{"compound": "amorphous ZrSiO4", "system": "reaction Zr-O + H2O → Zr-OH + H-O of one molecule with one Zr-O bond, at one 2.12 Å bond picked as typical, with the attacked Zr bonded to 7 O, and the leaving O to 3 Zr at angles of 109° and 132° to the bond", "method": "PBE0-D3(BJ) on r2SCAN+rVV10 geometries", "remark": "not checked against measurements; a learned potential made the glass; other bonds change too; the search is unsure in glasses with a metal; includes a lasting rearrangement of the glass", "energy of the pre-reaction complex relative to the gas-phase molecule and the bare glass [eV]": -1.28}